First-principles data

[a search for hops corrected in HSE06 (with a learned potential, which alone relaxed some or all structures)] zircon-type YAsO4, ion: Cu, by: interstitial, directions: 1: HSE06 migration barrier of interstitial Cu along the lowest-energy path = 0.032 eV
[DFT (r2SCAN)] GdFeNi4 in P-6m2: magnetic moment per atom = 0.5 μB/atom [measured: GdFeNi4 (P6/mmm): saturation moment per atom = 0.542 μB]
[optB86b-vdW] WSe11F72 in P-3: volume per atom = 14 Å³ per atom
[r2SCAN+U] Mg2Mn3O8 in P6_3mc: volume per atom = 10 Å³ per atom
[DFT (r2SCAN)] carrollite (CuCo2S4): density = 4.91 g/cm³, energy relative to competing phases = -41 meV per atom, cohesive energy = 4.11 eV/atom, total density of states (TDOS) at E_F = 0.58 per eV per atom [measured: density = 4.84 g/cm³ (carrollite)]
[DFT (r2SCAN)] YCu4Si3 in P4/mmm: density = 5.96 g/cm³, energy relative to competing phases = 38 meV per atom, cohesive energy = 4.59 eV/atom, total density of states (TDOS) at E_F = 0.29 per eV per atom
[DFT (r2SCAN)] Pt2Ag in Pnma: magnetic moment per atom = 0.0 μB/atom
[the study of a defect (r2SCAN+rVV10, against HSE06's band edges)] Ag3InGa2Se6 in I-4, silver-site vanadium: E_f(defect) at E_F = (E_V + E_C)/2 for the most favorable chemical potentials = 1.17 eV
[r2SCANh] Sr4Mg4Co3Sn(PO4)8 in P1 (remark: the magnetic order is undecided): magnetic moment per atom = 0.1 μB/atom
[r2SCAN+rVV10] Ca2Zn6Al in R-3m: weighted surface energy of the Wulff shape = 1.13 J/m², relative area of the most exposed facet family in the Wulff construction = 38 %, Wulff shape flatness = 1, elongation of the equilibrium crystal habit = 1.04, Wadell sphericity of the Wulff polyhedron = 0.97, formation energy ΔE_f for a 5 nm crystallite = -0.108 eV/atom
[hybrid DFT (HSE06)] Cu2MgGeTe4 in I-42m: computed bandgap = 0.9 eV
[DFT (r2SCAN)] HfZr2Ni in Cmcm: volume per atom = 20 Å³ per atom
[r2SCAN+rVV10] Ca4RhSn in C2/c (remark: the magnetic order is undecided): magnetic moment per atom = 0.1 μB/atom
[DFT (r2SCAN)] LaYO2 in R-3m: surface energy γ of the lowest-energy face in its most stable termination = 0.73 J/m², work function Φ for the most stable facet and termination = 2.87 eV
[RPBE] Pd8Au2Al in C2/m: E_ads(H) from RPBE = -0.47 eV, E_ads(S) from RPBE = -1.173 eV, ΔE_H* − ΔE_S* (RPBE) = 0.71 eV
[DFT (r2SCAN)] Rh3AuZn4 in Pmmm: modulus of rigidity = 73 GPa, E = 192 GPa
[r2SCAN+rVV10] Rb2SiS3 in C2/m: self-trapped hole (STH) level above E_v = 1.22 eV, hole self-trapping energy = 0.383 eV
[r2SCAN+rVV10] InSbS4 in I-4: computed smallest direct band-gap energy E_g,dir = 2.10 eV
[DFT (r2SCAN)] La2TaN3 in Immm: bulk modulus K = 156 GPa
[DFT (r2SCAN)] Y16Bi15RuO48 in P1 (remark: the magnetic order is undecided): highest magnetic moment on any atom = 0.63 μB, saturation magnetization = 0.01 T, energy gain of the FM state over the most stable alternative spin configuration = 0.0 meV per magnetic atom
[HSE06, as a correction to r2SCAN+rVV10] SrSnO2 (001) surface in Pmmn: ionization energy I from DFT-HSE06 = 5.73 eV, HSE06 electron affinity = 3.96 eV
[hybrid DFT (HSE06)] Bi2O2(SO4) in C2/c: computed smallest direct band-gap energy E_g,dir = 4.33 eV
[DFT (r2SCAN)] VW3 in Fm-3m: volume per atom = 15 Å³ per atom
[hybrid DFT (HSE06)] LiTa6O15 in Pmc2_1: heat of formation = -2.8 eV/atom
[r2SCAN+U] LuWO4 in P2/c, neutral oxygen vacancy defect (Vac_O), oxygen-rich environment: formation energy E_f = 5.5 eV
[DFT (r2SCAN)] CuInSiS4 (112) surface in I-4: surface energy σ = 0.6 J/m²
[r2SCAN+D4] As3Se4 in R-3m, (0001) surface: surface energy σ = 0.1 J/m²
[r2SCAN+rVV10] TlCu2Te2 in I4/mmm: magnetic moment per atom = 0.0 μB/atom
[DFT (r2SCAN)] NbPSe in Immm: elongation of the equilibrium crystal habit = 1.31, Wulff shape flatness = 1.93, relative area of the most exposed facet family in the Wulff construction = 69 %, weighted surface energy of the Wulff shape = 0.53 J/m², formation energy ΔE_f for a 5 nm crystallite = -0.740 eV/atom, Wadell sphericity of the Wulff polyhedron = 0.77
[r2SCAN+rVV10] CaGa4 in I4/mmm: weighted surface energy of the Wulff shape = 0.817 J/m², relative area of the most exposed facet family in the Wulff construction = 60 %, Wulff shape flatness = 1, elongation of the equilibrium crystal habit = 1.17, Wadell sphericity of the Wulff polyhedron = 0.94, formation energy ΔE_f for a 5 nm crystallite = -0.302 eV/atom
[PBE0] Zr8Si7O28(SeO4) in I-4, without spin polarization: density = 5.27 g/cm³
[DFT (r2SCAN)] Zn17RhW18N36 (11-1) surface in C2/m (remark: perhaps lowered by a distortion): surface energy σ = 2.0 J/m²